Calculated properties

[r2SCAN+rVV10] C9H15CoNO7P2 (space group Cc): EFG tensor eigenvalue Vzz for N = -9.56 ×10²¹ V/m², η of the EFG at N = 0.10, magnitude of e²qQ/h at the N site = 4.73 MHz, N NQR frequency ν_NQR (highest line) = 3.66 MHz, EFG tensor eigenvalue Vzz for Co = -9.99 ×10²¹ V/m², η of the EFG at Co = 0.37
[r2SCAN+rVV10] Cs2PaNpSe6 (space group #225): EFG tensor eigenvalue Vzz for Cs = 0.02 ×10²¹ V/m², EFG tensor eigenvalue Vzz for Se = -5.80 ×10²¹ V/m², η of the EFG at Se = 0.00